Simulation summary

Calculations on CsOsNO3 [#62] with r²SCAN+D3(BJ)-ATM yield a formation energy of -1.08 eV per atom.
Calculations on ordered LaSe1.5S0.5 [#44] with HSE yield a formation energy of -1.93 eV per atom.
Calculations on Fe6NiPtB8 [C2] with GGA-PBEsol yield a formation energy of -0.35 eV per atom.
With r²SCAN, we obtain for NbW2Si6 [#139] a formation energy of -0.35 eV per atom.
Calculations on CdCa4O5 [#12] with GGA-PBEsol yield a formation energy of -2.69 eV per atom.
With TM, we obtain for Ca3PBr3 [#221] a formation energy of -1.94 eV per atom.
With r²SCAN, we obtain for GdSbO4 [#13] a formation energy of -2.54 eV per atom.
With GGA-PBEsol, we obtain for Hf5MoFe4 [#123] a formation energy of -0.26 eV per atom.